Computed values

TiVMoMn [P4mm] by r2SCAN -> quadrupole coupling size (V) 0.144 MHz, highest NQR line (V) 0.031 MHz, field gradient Vzz (Mo) 4.23 ×10²¹ V/m², field gradient's asymmetry (Mo) 0.00, quadrupole coupling size (Mo) 2.25 MHz, highest NQR line (Mo) 0.675 MHz
Ga4 Ir5 Ni1 [P4/mmm, #123] by r2SCAN -> electrons per atom (filled shells, Ga 4p) 2.2, band centre from the Fermi level (filled shells, Ga 4p) -5.49 eV
Al3 Ba1 Co2 Ga6 [P6/mmm, #191] by r2SCAN -> resistivity times mean free path along worst axis 46.7 ×10⁻¹⁶ Ω m²
hexagonal Rb3Sb by r²SCAN+rVV10 -> bulk over shear modulus 2.01, longitudinal sound speed 2.47 km/s, transverse sound speed 1.35 km/s, mean sound speed 1.51 km/s, Debye temperature 123 K, minimum lattice thermal conductivity 0.22 W/(m K)
Cl5 Cs3 Zn1 [I4/mcm, #140] by r²SCAN + spin-orbit coupling -> r2SCAN gap with the coupling 5.11 eV
MgGaSn [P-1], 119Sn Mössbauer spectrum by r2SCAN -> isomer shift against CaSnO3 or SnO2 (Sn) 2.35 mm/s, quadrupole splitting (Sn) -0.68 mm/s, field gradient Vzz (Sn) 7.49 ×10²¹ V/m², field gradient's asymmetry (Sn) 0.78
Ba1 Ga1 Ni2 [R-3m, #166] by r2SCAN -> wavelength (dip in reflectance) 570 nm, reflectance (dip in reflectance) 47 %
Cu1 Pt1 Si2 Y1 [I-4m2, #119] by r2SCAN -> electrons per atom (filled shells, Y 4d) 2.2, band centre from the Fermi level (filled shells, Y 4d) -2.84 eV, electrons per atom (filled shells, Pt 5d) 9.0, band centre from the Fermi level (filled shells, Pt 5d) -4.34 eV, electrons per atom (filled shells, Cu 3d) 9.7, band centre from the Fermi level (filled shells, Cu 3d) -3.59 eV
Au2 Cu3 Sc4 [C2/m, #12] by r2SCAN -> interband ε2 (3 eV) 9.9, interband ε2 (5 eV) 8.0
Bi3 Li3 Mg5 Pb1 [R3m, #160] by r²SCAN+rVV10 shifted to the HSE06 gap -> refractive index at 589 nm (across c) 4.43, refractive index at 589 nm (along c) 4.40
Bi1 In4 Pd15 [P4/mmm, #123] by r2SCAN -> states at Fermi level with spin-orbit coupling 0.64 per eV per atom
Bi1 Ca2 N1 Zn1 [P4/mmm, #123] by r2SCAN -> electrons per atom (filled shells, N 2p) 4.8, band centre from the Fermi level (filled shells, N 2p) -2.94 eV
Cs3Nd2ErSe6 [C2/m] by r²SCAN+rVV10 shifted to the HSE06 gap -> refractive index at 589 nm (perpendicular to the ab plane) 2.36, refractive index at 589 nm (along b) 2.48, refractive index at 589 nm (along a) 2.48
Ca2 O12 Si4 Zr1 [P21/m, #11] by r2SCAN -> shear modulus 48.2 GPa, Young's modulus 123 GPa, Poisson ratio 0.28, density 3.09 g/cm³, hydrostatic bulk modulus 91.1 GPa, universal anisotropy index 0.33
C4H8N2O5 [Pnma, #62] by r²SCAN+rVV10 -> mean Bader charge (C) 1.26 e, mean Bader charge (H) 0.49 e, mean Bader charge (O) -1.25 e, mean Bader charge (N) -1.36 e
Al1 Ti1 Zr1 [Cmcm, #63] by r2SCAN (remark: With all its spins parallel, the crystal lies 9.9 meV per spin above this order in r2SCAN, which is far less than in the model. So its spins don't follow the model, and none of these values can be relied on) -> mean spins with what they induce (Ti) 0.47 μB